Calculated properties

bare Mo(110) slab, C atom (in C4H11NSi; bonded to 3 H and C) of reacted SiH3(NEt2) (split into C4H11NSi (on Mo) and 2 × H (on Mo)), areal coverage of 0.89 per square nanometer; r²SCAN on r²SCAN+rVV10 geometries (remark: other products may be lower); C Bader charge (ground state): 0.00 e
adsorbate-free 4H-SiC(112̄0) surface, C atom (bonded to 3 H and C) of intact adsorbed EtSH, areal coverage of 0.93 per square nanometer; r²SCAN on r²SCAN+rVV10 geometries (remark: at best metastable, as a reacted form is lower); C Bader charge (ground state): 0.01 e; QTAIM charge of C in the presence of the core hole, including the hole's charge: -1.08 e; adsorbate Bader electron gain in the core-hole state (overstates charge transfer): 0.17
bare Al(111) slab, C atom (in C4F4; bonded to C, and to 3 Al of the surface) of reacted hexafluorobutadiene (split into 2 × F (on Al) and C4F4 (on Al)), areal coverage of 0.91 per square nanometer; r²SCAN on r²SCAN+rVV10 geometries (remark: other products may be lower); C Bader charge (ground state): -1.88 e; QTAIM charge of C in the presence of the core hole, including the hole's charge: -1.98 e; adsorbate Bader electron gain in the core-hole state (overstates charge transfer): 0.66
bare Rh(111), C atom (in C2H6Si; bonded to 3 H and Si; one of 2 alike) of the adsorbed product of the step SiMe3* → SiMe2* + Me* (earlier: SiMe3(NMe2) dissociates at its bond to NMe2), coverage 1.01 per nm²; r²SCAN on r²SCAN+rVV10 geometries (remark: the product may have lower forms); C Bader charge (ground state): -0.69 e; QTAIM charge of C in the presence of the core hole, including the hole's charge: -1.37 e; adsorbate Bader electron gain in the core-hole state (overstates charge transfer): 0.80; max–min spread in initial-state C 1s chemical shifts among like atoms: 0.13 eV
HfO₂ (amorphous, 6.7 surface OH per nm²), C atom (in a molecule with no bond to the surface; bonded to 3 H and S) of intact adsorbed MeSO3H, areal coverage of 0.84 per square nanometer; r²SCAN on r²SCAN+rVV10 geometries (remark: one small patch, and a learned potential made the glass; at best metastable, as a reacted form is lower); C Bader charge (ground state): -0.22 e; QTAIM charge of C in the presence of the core hole, including the hole's charge: -1.19 e; adsorbate Bader electron gain in the core-hole state (overstates charge transfer): 0.10
α-cristobalite SiO2(101) with 4.9 single silanols per nm², C atom (in a molecule with no bond to the surface; bonded to 3 H and C; one of 6 alike) of intact adsorbed Mo(NtBu)2(NMe2)2, coverage 0.61 per nm²; r²SCAN on r²SCAN+rVV10 geometries; C Bader charge (ground state): -0.01 e; QTAIM charge of C in the presence of the core hole, including the hole's charge: -1.10 e; adsorbate Bader electron gain in the core-hole state (overstates charge transfer): 0.05; max–min spread in initial-state C 1s chemical shifts among like atoms: 0.56 eV
cubic In₂O₃, zinc–carbon defect pair (Zn_In–C_O), charge +3, on the In site with 6 O at 2.13 to 2.23 Å, atom: C with 2 O at 1.29 Å and 1 Zn at 1.91 Å, part of the defect; DFT (r2SCAN); net Bader charge on C in the ground state: 1.28 e
clean C54 TiSi₂(001) surface, C atom (in C9H24N3Ti; bonded to 3 H and N; C-N 1.47 Å; one of 2 alike) of reacted Ti(NEtMe)4 (split into C9H24N3Ti (on Si and Ti) and C3H8N (on Ti)), areal coverage of 0.64 per square nanometer; r²SCAN on r²SCAN+rVV10 geometries (remark: the thin slab distorts; the surface is metastable, as it has a lower form; other products may be lower); C Bader charge (ground state): 0.31 e; QTAIM charge of C in the presence of the core hole, including the hole's charge: -0.81 e; adsorbate Bader electron gain in the core-hole state (overstates charge transfer): 0.51; max–min spread in initial-state C 1s chemical shifts among like atoms: 0.14 eV
bare cubic TaN(100), distorted, C atom (bonded to N and 2 C; one of 2 alike) of intact adsorbed benzotriazole, coverage 0.65 per nm²; r²SCAN on r²SCAN+rVV10 geometries (remark: the thin slab distorts; the surface is metastable, as it has a lower form); C Bader charge (ground state): 0.40 e; QTAIM charge of C in the presence of the core hole, including the hole's charge: -0.87 e; adsorbate Bader electron gain in the core-hole state (overstates charge transfer): 0.70; max–min spread in initial-state C 1s chemical shifts among like atoms: 0.05 eV
bare GaAs(110), C atom (bonded to 3 H and N; one of 8 alike) of intact adsorbed Hf(NMe2)4, coverage 0.74 per nm²; r²SCAN on r²SCAN+rVV10 geometries; C Bader charge (ground state): 0.33 e; QTAIM charge of C in the presence of the core hole, including the hole's charge: -0.77 e; adsorbate Bader electron gain in the core-hole state (overstates charge transfer): 0.16; max–min spread in initial-state C 1s chemical shifts among like atoms: 0.45 eV
zinc blende BN, magnesium–carbon defect pair (Mg_B–C_B), charge -2, atom: C with 3 N at 1.41 to 1.53 Å and 1 B at 1.59 Å, part of the defect; DFT (r2SCAN); net Bader charge on C in the ground state: 0.51 e
bare Ta(110) slab, C atom (in C2H5Al; bonded to 2 H and Al, and to 2 Ta of the surface) of reacted AlMe2Cl (split into C2H5Al (on Ta), H (on Ta) and Cl (on Ta)), areal coverage of 0.81 per square nanometer; r²SCAN on r²SCAN+rVV10 geometries (remark: other products may be lower); C Bader charge (ground state): -1.20 e; QTAIM charge of C in the presence of the core hole, including the hole's charge: -1.58 e; adsorbate Bader electron gain in the core-hole state (overstates charge transfer): 0.81